Simulation summary

Crystal  Case  Functional  Remark  E(-1/-2) − Ev, m-HfO₂ [eV]
O vacancy decorated with 2 F atoms near the (001) interface of monoclinic HfO₂ on amorphous SiO₂  d = 1.5 Å from interface 1 into m-HfO₂  TASK  one site in one model; one charge is only metastable; the same calculation in HSE06 missed its lab check  5.77